DFT results

* K2MgS4Sn [I-4, no. 82]: DFT-HSE06 computed least direct gap 3.58 eV, computed band gap with spin-orbit coupling 3.57 eV, computed least direct gap with spin-orbit coupling 3.57 eV